| crystal | symmetry | case | method | DOS near E_F (about ±0.4 eV) [states/eV per atom] |
|---|---|---|---|---|
| ZrTaSn2Se8 | P2/m | - | optB88-vdW | 0.293 |
| D022 NbAl3 | I4/mmm | Rh substituting for Nb, 1 in 9 | OFR2 | 0.193 |
| Ti2Ta2C3 | P-1 | - | PBEsol | 0.339 |
| Zr4FeNi | I422 | Cu substituting for Ni, 1 in 4 | r²SCAN | 1.072 |